Calculated properties

At the GGA-PBEsol level, HfMoWTiO₈ (space group Pm, No. 6) (remark: doubtful) shows a max. atomic spin moment ms of 1.076 Bohr magnetons. According to mBJ, MgNiF₄ (space group Cmmm, No. 65) has a max. atomic spin moment ms of 1.872 Bohr magnetons.